DFT results

Within r2SCAN, WGeSi in Cmcm, orthorhombic ((010) biaxial strain, ε$_∥$ = +2%, ε$_⊥$ = 0) is found to have a computed bandgap of 0.0 eV.
Within GFN1-xTB (tight binding), ordered AlP$_{0.25}$As$_{0.5}$Sb$_{0.25}$ in R3m, rhombohedral (+1% strain along [0001], no Poisson relaxation) is found to have a ΔE vs. the undeformed cell of 0.877 meV/atom and a uniaxial stress (tension positive) of 1.205 GPa.
Ba$_2$P in R-3m, rhombohedral was studied in rSCAN (remark: doubtful: it includes the strain energy of another functional's geometry), where its formation enthalpy equals -1.0 eV atom⁻¹.
Within MACE-MPA-0 (machine-learned potential), cubic KTaO$_3$ ((111) biaxial strain, ε$_∥$ = +2.4%, ε$_⊥$ = 0) is found to have a lowest zone-centre optic mode frequency (negative when imaginary) of -181.2 cm-1.
KLaMn$_2$O$_6$ in P4/mmm, tetragonal (ferromagnetically ordered) was studied in PBEsol, where its formation enthalpy equals -2.3 eV atom⁻¹.
ScAlO$_3$ in P6$_3$/mmc, hexagonal was studied in HSE06, where its computed bandgap equals 5.9 eV.
Within PBE, ordered CdSe$_{0.5}$Te$_{0.5}$ in P-4m2, tetragonal is found to have a lowest zone-centre optic mode frequency (negative when imaginary) of 41.02 cm-1.
PbGeO3 in Pm-3m was studied in MACE-MPA-0 (machine-learned potential), where its longitudinal sound velocity v$_l$ (polycrystalline) equals 5.636 km/s, its polycrystalline shear wave velocity equals 3.102 km/s and its Debye temperature from elastic constants equals 449.9 K.
Within PBE, ordered Ga$_{0.5}$Al$_{0.5}$P in R3m, rhombohedral is found to have a B$_0$ of 80 GPa.
In experiments on PbBi4Te7 (P-3m1), the band gap is 0.2 eV. PbBi$_4$Te$_7$ in P-3m1, trigonal was studied in HSE06@PBE (remark: doubtful: the step to a band edge, which was taken from another method's bands, may not hold here), where its computed minimum vertical band gap equals 0.595 eV.
ordered Ba$_{0.5}$Ca$_{0.5}$Mg$_2$As$_2$ in P2/m, monoclinic ((001) in-plane biaxial strain of -1.6%) was studied in PET-OMAD-S (machine-learned potential), where its cell volume per atom equals 24 A^3/atom.
Ti$_2$Fe$_4$SnC in P4/mmm, tetragonal (P = 5 GPa) was studied in SevenNet-l3i5 (machine-learned potential) (remark: doubtful: it relaxed to a cell whose proportions differ from the given one's by over 8%; without LO-TO splitting), where its maximum zone-center phonon frequency (no LO-TO splitting) equals 308 cm-1.
BaTiO$_3$ in C222$_1$, orthorhombic (under uniaxial strain of +1% in the [001] direction) was studied in PBE, where its largest O–ligand distance in the first coordination shell equals 2.007 Å and its strain averaged over the two transverse directions equals -0.152 %.
Within vdW-DF2, Ba2TiSnO6 in P4/mmm is found to have a computed bandgap of 1.8 eV.
La$_2$ScAlO$_6$ in C2/m, monoclinic was studied in PBEsol0, where its computed minimum vertical band gap equals 6.212 eV.
Within PBE, Sr2MnCoO6 in P4/mmm (-1% biaxial strain in the (110) plane) is found to have a cell volume per atom of 11 A^3/atom.